DFT results

monoclinic Ga2Si2O7 in C2/c, monoclinic / HSE06 / calculated energy gap: 5.9 eV
cubic Ti2In2O7 in Fd-3m, cubic / r2SCAN+rVV10 / formation energy per atom: -2.6 eV per atom
monoclinic SrCaO4 in C2, monoclinic / r2SCAN / formation energy per atom: -2.1 eV per atom
cubic InCa3O in Pm-3m, cubic / r2SCAN (remark: the magnetic order is undecided) / max. atomic moment: 0.11 Bohr magnetons / spontaneous magnetization: 0.03 T / absolute DOS spin polarization at E_F: 9 %
Mg9Cu4 in I4/mmm / r2SCAN / V/N: 18 Å^3/atom
Tl3GdI6 in C2 / r2SCAN / formation energy per atom: -1.1 eV per atom
triclinic V7MnCa12O32 in P1, triclinic / r2SCAN / shear modulus G: 40 GPa / Young's modulus of elasticity: 106 GPa
beta-germanium(IV) sulfide in P21/c, monoclinic, P_S center / the study of a defect (r2SCAN+rVV10, along one configuration coordinate) / Huang-Rhys factor of the defect: 9.1 / room-temperature spectral width of the acceptor emission: 0.33 eV